First-principles data

free-standing pentagonal PdS2 ML with Ag on one Pd site was studied in rev-vdW-DF2, where its equilibrium charge state at midgap equals 0.00 e.
Within HSE06 hybrid DFT, In adatom defect on a suspended 1T-ZrS2 monolayer is found to have an equilibrium charge state at midgap of 1 e, a most positive thermodynamically stable charge of 1 e and a minimum stable defect charge q_min of 0.00 e.
the cross-layer S_SeV_Se complex in suspended monolayer 2H-WSe2 was studied in HSE06 hybrid DFT, where its equilibrium charge state at midgap equals 0.00 e, its most positive thermodynamically stable charge equals 0.00 e and its minimum stable defect charge q_min equals -1 e.
an Ru atom at an interstitial site inside a suspended 2H-WS2 monolayer was studied in r2SCAN+rVV10 (remark: its charges may be different centres), where its equilibrium charge state at midgap equals 0.00 e.
Within rev-vdW-DF2 with HSE06 band edges, a Si interstitial (Si_i) in cubic boron nitride (μi = μi(pure element) for every species) (remark: a lower state may be missing; the guest may have taken a host atom's site; not checked against measurements) is found to have a thermodynamically stable charge state at EF = E_VBM + Eg/2 of 1 e.
H adsorbed on free-standing single-layer WSi2N4 was studied in dielectric-dependent range-separated hybrid r2SCAN, where its equilibrium charge state at midgap equals -1 e, its most positive thermodynamically stable charge equals 1 e and its minimum stable defect charge q_min equals -1 e.